DFT results

Within r²SCAN+rVV10, an inhibitor layer of (diethylamino)trimethylsilane (bound by SiMe3(NEt2) → C4H10N* + SiC3H9*) on bare Mo(110) surface (1.54 nm² cell) (remark: this method missed its lab check on layers' densities and losses) is found to have a mean reaction energy of the molecules added between 0 and 0.7 per nm² of -2.74 eV, a mean reaction energy of the molecules added between 0.7 and 1.3 per nm² of -2.54 eV and a mean reaction energy of the molecules added between 1.3 and 2 per nm² of 0.41 eV.
Within r²SCAN, the V$_{Si}$-B$_{Si}$ complex in Si (charge +1, C3v symmetry, local vibrational mode: the only one, 2-fold degenerate) is found to have a mode kinetic energy fraction on the defect B of 0.78, a maximum kinetic energy distribution (KED) fraction among the 3 silicon atoms 2.04 Å from the defect's boron of 0.07, a squared amplitude of the normalized mass-weighted eigenvector on a Si atom 2.04 Å from the defect B, 2nd largest of 3 such values of 0.07 and a fraction of the mode's kinetic energy on a Si atom 2.04 Å from the defect's B atom (3rd largest fraction among 3 such atoms) of 0.07.
OH* on Pt(111) (1.29 nm² cell) was studied in RPBE//rev-vdW-DF2 (remark: at best metastable in rev-vdW-DF2; lies above a mixture of thinner and denser layers in rev-vdW-DF2), where its mean energy of formation per adsorbate from H$_2$O(g) and H$_2$(g) at 4.7 per nm² equals 0.92 eV.
Within PBEsol, GB self-diffusion in hcp Ti (along the (10$\bar{1}$1)[1$\bar{2}$10] symmetric tilt GB) (remark: the same calculation in r2SCAN missed its lab check; not relaxed in its magnetic state) is found to have a minimum activation energy over directions, referenced to bulk diffusion of -1.05 eV.